Calculated properties

[DFT-r2SCAN] Mg3Au2Bi [P4/mmm]: elastic tensor component C11 = 99.6 GPa, elastic tensor component C12 = 61.8 GPa, elastic tensor component C13 = 48.4 GPa, elastic tensor component C33 = 87.9 GPa, elastic tensor component C44 = 3.9 GPa, elastic tensor component C66 = 32.6 GPa
[r2SCAN+U+rVV10] CsMn2SbCl8 [R32]: formation energy from the elements = -1.44 eV atom⁻¹
[DFT-r2SCAN] K3HF2 [Immm]: me* (DOS) = 1.1 mₑ, electron effective density of states (Nc) at room temperature = 3.1e+19 per cm³, CB1–CB2 separation = 1.18 eV, effective hole mass = 2.7 mₑ, m*_DOS,h = 5.6 mₑ, effective valence band density of states (300 K) = 3.3e+20 per cm³
[DFT-r2SCAN] Ir3Ga2S2 [R-3m]: main component Vzz of the EFG tensor at S = -1.44 ×10²¹ V/m², S-site field-gradient asymmetry parameter = 0.00, S quadrupolar coupling magnitude = 2.41 MHz, highest S NQR frequency = 1.21 MHz